Calculated properties

compound  space group  case  functional  remark  E_form [eV]
ordered WS0.5Se1.5  #31  neutral Se vacancy (site 2 of 3), 24-atom host supercell, chemical potentials taken from the elemental phases  PET-MAD-S 1.6+D3(BJ) (machine-learned potential)  -  3.3
Pd3Pt3GeSi2  #157  neutral antisite Si on the Pd sublattice, 27-atom host supercell, chemical potentials taken from the elemental phases  PBE  -  1.5
PtZrSi  #62  neutral Pt vacancy, 24-atom host supercell, chemical potentials taken from the elemental phases  AM05  doubtful: it includes the strain energy of another functional's geometry  3.5
AlCuNiCo  #119  neutral antisite Co on the Al sublattice, 32-atom host supercell, chemical potentials taken from the elemental phases  PBEsol  -  1.2
titanium(III) phosphide (TiP)  #194  neutral P vacancy (site 2 of 2), supercell of 32 atoms, under phosphorus-rich conditions  PBEsol  -  3.7
AlInPSb  #25  neutral antisite Al on the In sublattice, 32-atom host supercell, chemical potentials taken from the elemental phases  PET-OMat-S (machine-learned potential)  -  -0.4
Al3Ga3As5Sb  #156  neutral As vacancy (site 2 of 5), 36-atom host supercell, chemical potentials taken from the elemental phases  PET-OMat-S (machine-learned potential)  -  3.6
ZnCdMg2O4  #156  neutral O vacancy (next to 3 Cd and 1 Mg), 32-atom host supercell, chemical potentials taken from the elemental phases  MACE-MPA-0 (machine-learned potential)  -  2.7
WSiC2  #186  neutral H interstitial defect, 32-atom host supercell, chemical potentials taken from the elemental phases  LAK  doubtful: it includes the strain energy of another functional's geometry  -0.1
SnGe3Se2Te2  #1  neutral Ge vacancy (site 3 of 3), 32-atom host supercell, chemical potentials taken from the elemental phases  PBEsol  doubtful  0.4
rutile molybdenum(IV) oxide  #136  neutral O vacancy, supercell of 24 atoms, under oxygen-rich conditions  LDA  doubtful: it includes the strain energy of another functional's geometry  4.6
AgSbTe2  R-3m  neutral Ag interstitial, 28-atom cell, from the pure elements  PET-OMat-S (machine-learned potential)  -  0.7
Si2GeSn  P3m1  neutral H interstitial, 32-atom cell, from the pure elements  PET-OMAD-S (machine-learned potential)  -  0.7
ordered Sn0.25Si0.75  #115  neutral Si self-interstitial, supercell of 32 atoms, under tin-rich conditions  PBE  doubtful: it includes the strain energy of another functional's geometry  3.2
GaS  R-3m  neutral Ga vacancy, under +2.4% of biaxial strain in the (0001) plane, 52-atom cell, S-rich  r2SCAN+D4  doubtful: it includes the strain energy of another functional's geometry  1.2
ordered Cs0.75Rb0.25F  #221  neutral F vacancy (next to 4 Cs and 2 Rb), 32-atom host supercell, chemical potentials taken from the elemental phases  r2SCAN  -  6.2